| crystal | space group | system | method | remark | electron effective mass [mₑ] |
|---|---|---|---|---|---|
| HfGeO$_{4}$ | I-4m2 | - | OFR2 | - | 0.50 |
| AuGaSe2 | R-3m | - | r2SCAN | doubtful: the gap is so narrow that the bands may be inverted | 0.10 |
| ordered PbS$_{0.5}$Te$_{0.5}$ | R3m | +0.5% (0001) biaxial strain | r2SCAN | doubtful | 0.18 |
| Al4AsSb3 | R3m | - | PBEsol | - | 0.10 |
| ZrS$_{3}$ | Cmcm | uniaxial [001] strain of +0.5% | HSE06+D3 | - | 0.71 |
| SnO | Cmce | at 2 GPa | rev-vdW-DF2 | - | 0.26 |
| Hf$_{3}$SnPb$_{2}$O$_{9}$ | P4/mmm | - | r2SCAN+rVV10 | doubtful | 0.28 |
| C7H8P4Te | P21 | - | EV93 | - | 4.14 |
| AgLaSrS$_{2}$Se | Cmcm | - | OFR2 | - | 1.29 |
| WInO4 | P-3m1 | -3% biaxial strain in the (10-10) plane | PBEsol | - | 1.95 |
| YCrO3 | Pnma | +1.6% uniaxial strain along [100], other dimensions held | vdW-DF | not the ground state; doubtful: the result may have an error that comes from the set-up or the analysis | 2.15 |
| ScAsO$_{4}$ | P2$_{1}$/c | - | TASK | - | 0.59 |
| Al$_{3}$ScP$_{4}$S$_{12}$Se$_{4}$ | P1 | - | M11-L | - | 1.03 |
| PbIn$_{2}$Cl$_{2}$Br$_{2}$ | C2/m | -2.4% (001) biaxial strain | rVV10 | - | 0.55 |
| C$_{3}$H$_{5}$NTe$_{2}$ | P-1 | - | rVV10 | doubtful | 1.14 |
| InScS$_{2}$ | P6$_{3}$/mmc | +0.5% (10-10) biaxial strain | MGGAC | - | 0.43 |